Computed values

Calculations on Li2TlGaSe4 in I-42m (strained +3% in shear between [001] and [110]) with DFT-HSE06 yield a mean nearest-neighbour distance of 2.473 Å, a shortest Ga–neighbor distance in the first coordination shell of 2.414 Å and a maximum first-shell Ga–neighbour separation r_max of 2.426 Å.
Calculations on Al2GeS in I-42d (at 6 GPa) with DFT-r2SCAN yield an orientationally averaged effective hole mass (harmonic average) of 0.534 m0 and a median optical excitation energy of 4.445 eV.